DFT results

[r2SCAN+rVV10 with HSE06 band edges] C2221 Y3TaO7(010) on P63mc GaN(11-20): valence band offset E_v(Y3TaO7) − E_v(GaN) = -0.79 eV, conduction band offset E_c(Y3TaO7) − E_c(GaN) = 1.08 eV
[r2SCAN+rVV10 with HSE06 band edges] Te(10-10) [P3_121]/FeGa3(101) [P4_2/mnm]: valence band offset E_v(Te) − E_v(FeGa3) = 0.37 eV, conduction band offset E_c(Te) − E_c(FeGa3) = -0.14 eV
[r2SCAN+rVV10 with HSE06 band edges] SnO(001) [P4/nmm]/CuPN2(101) [I-42d]: valence band offset E_v(SnO) − E_v(CuPN2) = 1.66 eV, conduction band offset E_c(SnO) − E_c(CuPN2) = -1.39 eV
[r2SCAN+rVV10 with HSE06 band edges] NaErS2(10-14) [R-3m]/PbTiO3(100) [P4mm] (remark: 4f levels left out): valence band offset E_v(NaErS2) − E_v(PbTiO3) = 0.97 eV, conduction band offset E_c(NaErS2) − E_c(PbTiO3) = 1.25 eV
[r2SCAN+rVV10 with HSE06 band edges] InSe(0001) [P6_3/mmc]/CaI2(0001) [P-3m1]: valence band offset E_v(InSe) − E_v(CaI2) = 1.29 eV, conduction band offset E_c(InSe) − E_c(CaI2) = -1.86 eV
[r2SCAN+rVV10 with HSE06 band edges] MgAl2Se4(0001) [R-3m]/YSF(0001) [P6_3/mmc]: valence band offset E_v(MgAl2Se4) − E_v(YSF) = 1.35 eV, conduction band offset E_c(MgAl2Se4) − E_c(YSF) = -0.22 eV
[HSE06] AlGaAs2(100) [P-4m2] [zincblende (110)]/Si3Ge(112) [P-4m2] [diamond structure (110)], coincidence cell 2 (remark: not checked against measurements): valence band offset E_v(AlGaAs2) − E_v(Si3Ge) = -0.47 eV, conduction band offset E_c(AlGaAs2) − E_c(Si3Ge) = 0.46 eV
[r2SCAN+rVV10 with HSE06 band edges] P42/mnm ZnF2(110) on F-43m GaSb(110): valence band offset E_v(ZnF2) − E_v(GaSb) = -5.29 eV, conduction band offset E_c(ZnF2) − E_c(GaSb) = 0.25 eV